Simulation summary

| formula | symmetry | theory | result |
|---|---|---|---|
| thio-LISICON Li4GeS4 | - | r²SCAN | C44 19.3 GPa; C55 19.2 GPa; C66 11.9 GPa |
| Al2O3 | P21/m | r²SCAN | C11 265 GPa; C12 92.3 GPa; C13 97.0 GPa; C22 423 GPa; C23 110 GPa; C33 95.2 GPa |
| triclinic Ca3Fe2Mo2O12 | P1 | r2SCAN+U | C45 -2.5 GPa; C46 0.0 GPa; C56 -0.8 GPa |
| monoclinic Ag2Mg2TeO6 | C2/m | r²SCAN | C11 181 GPa; C12 51.6 GPa; C13 19.9 GPa; C22 183 GPa; C23 33.8 GPa; C33 237 GPa |
| triclinic Ag2C2O5 | P1 | r²SCAN | C44 13.9 GPa; C55 21.1 GPa; C66 7.8 GPa; C14 -7.8 GPa; C15 -11.8 GPa; C16 -12.3 GPa |
| tetragonal Sc2CuAg | P4/mmm | r²SCAN | C11 130 GPa; C12 70.1 GPa; C13 76.4 GPa; C33 122 GPa; C44 50.7 GPa; C66 44.1 GPa |
| MnFe2Ti3(PO4)6 | P1 | r2SCAN+U | C11 180 GPa; C12 107 GPa; C13 96.3 GPa; C22 184 GPa; C23 93.6 GPa; C33 208 GPa |
| orthorhombic V5AlC2 | Immm | r²SCAN | C11 377 GPa; C12 132 GPa; C13 135 GPa; C22 422 GPa; C23 144 GPa; C33 396 GPa |
| orthorhombic Ba4Pd3Au | Pmm2 | r²SCAN | C44 19.0 GPa; C55 13.9 GPa; C66 17.9 GPa |
| cubic NdZn | Pm-3m | r²SCAN | C11 82.7 GPa; C12 43.6 GPa; C44 38.6 GPa |
| orthorhombic V12FeSi3 | Pmmm | r²SCAN | C44 96.0 GPa; C55 99.4 GPa; C66 84.4 GPa |
| tetragonal Pd3PtAu4 | I4/mmm | r²SCAN | C11 213 GPa; C12 157 GPa; C13 164 GPa; C33 211 GPa; C44 62.7 GPa; C66 53.0 GPa |